Simulation summary

diamond cubic Si (space group Fd-3m, no. 227), tellurium substitutional next to a germanium substitutional (TeSi–GeSi), spin magnetic moments of 0 and 1 μB in charge states +2 and +1, respectively; DD-r2SCAN (remark: such values missed their lab check); PL band width W(0 K) for electron capture by the +2 state 0.07 eV; PL FWHM (0 K, hole capture, initial charge +1) 0.08 eV